Computed values

cuprite (Cu2O), Sb-on-Cu substitution by r2SCAN with HSE06 band edges (remark: spin-orbit coupling matters here, and is left out) → transition level above valence band (+2/+1) 0.55 eV, transition level below conduction band (+2/+1) 1.48 eV, transition level above valence band (+1/0) 1.05 eV, transition level below conduction band (+1/0) 0.99 eV
4H-SiC, interstitial Rh atom, total magnetization (μB): 2 for q = +1, 1 for q = 0, metastable minimum for q = 0 by HISS (remark: the spin is unsure; such values missed their lab check) → vertical emission energy if radiative (electron capture at charge +1) 0.54 eV, vertical photoionization energy (electron release from charge 0) 2.87 eV, vertical emission energy if radiative (hole capture at charge 0) 0.81 eV, vertical photoionization energy (hole release from charge +1) 3.14 eV
Hf0.5Zr0.5O2 in the tetragonal P42/nmc structure with Sr replacing 3.12% of the cations, charge-balanced by vacancies on 1.56% of the O sites, epitaxially strained to the (111) plane of the polar phase at -2% biaxial strain, in its own lowest-energy orientation, single Zr16Hf15SrO63 SQS by PBEsol (remark: the same calculation in r2SCAN+rVV10 missed its lab check; the tetragonal cell is distorted, and is tetragonal only on average) → mean static permittivity (at fixed strain) 29.9, static permittivity normal to the film (at fixed strain, with its fourfold axis at about 55° to the film's normal) 31.1, lowest principal static permittivity (at fixed strain) 25.1, middle principal static permittivity (at fixed strain) 31.4, highest principal static permittivity (at fixed strain) 33.3
In-Ga-Zn oxide (amorphous, 1:3:2 metal atomic ratio), O atom (bonded to 1 In and 2 Ga; 2.75 Å from the defect) at an O vacancy (charge +2; the missing O was bonded to 1 In and 3 Ga; nearest metals Ga at 2.2 Å, In at 2.3 Å, Ga at 2.5 Å, Ga at 2.6 Å and Ga at 3.0 Å) by HSE06 on r2SCAN geometries (remark: such values missed their lab check; a learned potential made the glass) → quadrupole coupling C_Q of ¹⁷O 5.24 MHz
gaseous Zr(OEt), name: ethoxozirconium by r2SCAN-D4//ωB97X-D3(BJ) → electronic energy of the quartet relative to the doublet 0.07 eV
clean Si(001)-2×1, band of the rock of SiH2 bonded to C and Ge (mixed with the rock of CH3 bonded to Si; one mode per cell) at the reacting site after the step SiH3CH3(g) → SiH2CH3* + H* (at the two atoms of one dimer (bare Si and bare Ge)), 2.4 nm² cell by PBEsol (remark: not checked against measurements; the product may have lower forms) → infrared intensity (per cell, field normal to the surface) 0.7 km/mol
amorphous InGaZnO4, H atom (neighbours In at 1.78 Å (which has 5 O), In at 2.31 Å (5 O); nearest O at 2.51 and 2.66 Å) at an O vacancy holding one H (charge +1; as H on metal; the missing O was bonded to 1 In, 1 Ga and 1 Zn; nearest metals In at 1.9 Å, Ga at 2.3 Å, Zn at 2.4 Å, In at 2.8 Å and In at 3.4 Å) by LAK on r2SCAN geometries (remark: such values missed their lab check, which had only other elements; a learned potential made the glass) → quadrupole coupling C_Q of ²H 0.055 MHz, field-gradient asymmetry η 0.33
α-cristobalite SiO2(101) with single silanols (one OH per surface Si) at 4.9 per nm², reaction O-SiMe2(NMe2)* + H2O2 → O-SiMe(NMe2)(OMe)* + H2O (oxidant's insertion; following O-H* + SiMe2(NMe2)2 → O-SiMe2(NMe2)* + HNMe2; the grafted Si is bonded to one O of the surface), lateral cell area of 1.63 nm² by transition-state theory on ωB97M-V//r2SCAN+rVV10 (remark: not checked against measurements; a structure isn't fully relaxed) → log10 of the rate of crossing the barrier in s⁻¹ (from the gas at 1 Torr, per free site, 100 °C) -25.3, log10 of the rate of crossing the barrier in s⁻¹ (from the gas at 1 Torr, per free site, 200 °C) -19.6, log10 of the rate of crossing the barrier in s⁻¹ (from the gas at 1 Torr, per free site, 300 °C) -15.9, log10 of the rate of crossing the barrier in s⁻¹ (from the gas at 1 Torr, per free site, 400 °C) -13.2, log10 of the rate constant of crossing the barrier in s⁻¹ (from the adsorbed state, 100 °C) -22.0, log10 of the rate constant of crossing the barrier in s⁻¹ (from the adsorbed state, 200 °C) -14.7
ZrO2 in the tetragonal P42/nmc structure with La replacing 6.25% of the cations, charge-balanced by vacancies on 1.56% of the O sites, epitaxially strained to the (111) plane of the polar phase at +3% biaxial strain, in its own lowest-energy orientation, single Zr30La2O63 SQS by r2SCAN+rVV10 (remark: the tetragonal cell is distorted, and is tetragonal only on average) → mean Born effective charge of La 4.25 e, mean Born effective charge of Zr 5.33 e, mean Born effective charge of O -2.67 e
aqueous half-reaction [RuF2(OH)3(H2O)]⁻ + H⁺ + e⁻ ⇌ [RuF2(OH)2(H2O)2]⁻ by r2SCAN-D4/SMD//B3LYP-D4 with 12 explicit outer waters (remark: the method's mean absolute error on like measurements is 0.30 V) → standard reduction potential vs SHE 0.20 V
gaseous ZrCl(NMe2)2⁻, singlet, anion of: chlorobis(dimethylamido)zirconium by ωB97X-D3(BJ) → Zr-Cl distance 2.429 Å, Zr-N distance (center to ligand) 2.064 Å, smallest Cl-Zr-N angle 121 degrees, largest Cl-Zr-N angle 127 degrees, N-Zr-N angle 111 degrees
bare anatase TiO2(101), ordered monolayer of the thiol C6H6S (R-SH → RS* + H*, R = phenyl, H* on a surface anion), 3.45 molecules per nm², 2 per cell by optB88-vdW on rev-vdW-DF2 geometries (remark: not checked against measurements) → reaction energy per molecule (from the uncoated surface and the gas, negative if favourable) -1.17 eV
gas-phase reaction FeCpEt(CO)2 → FeEt(CO)2 + Cp by a collision-limit estimate on ωB97M-V//PBE0-D3(BJ) (remark: not checked against measurements; unsure, as CCSD(T) disagrees) → log10 of an upper bound on the high-pressure rate constant in s⁻¹ (200 °C) -14.3, log10 of an upper bound on the high-pressure rate constant in s⁻¹ (300 °C) -8.2, log10 of an upper bound on the high-pressure rate constant in s⁻¹ (400 °C) -4.0
two-atom system of uncharged Be and Ca in free space, most stable electronic state found, E = 0 for the dissociated atoms by scalar-relativistic MP2 (remark: not checked against measurements) → interaction energy (0.7 Å apart) 102.1 eV, interaction energy (0.8 Å apart) 66.90 eV, interaction energy (0.9 Å apart) 43.71 eV, interaction energy (1 Å apart) 28.99 eV, interaction energy (1.1 Å apart) 19.91 eV, interaction energy (2 Å apart) 2.633 eV
Ru(0001) (clean surface), reaction Ru(EtCp)2 → C14H17Ru* + H* (by C-H scission; Ru(EtCp)2 = bis(ethylcyclopentadienyl)ruthenium) at a full inhibitor layer of benzenethiol (bound by PhSH → C6H5* + S* + ½ H2; 1.9 per nm²), less one molecule per cell,, slab cell with a surface area of 1.57 nm² by optB88-vdW//r2SCAN+rVV10 (remark: not checked against measurements; no path to this product was searched; the inhibitors move aside, over an unknown barrier) → reaction energy (from the separated reactants to the adsorbed products) -1.68 eV
γ-InSe (No. 160), interstitial F atom, Δμi = 0 for all elements, relative to the elemental phases by rev-vdW-DF2 with HSE06 band edges (remark: a lower state may be missing; not checked against measurements) → formation energy with Fermi level in mid gap -2.99 eV, most stable charge with Fermi level in mid gap -1 e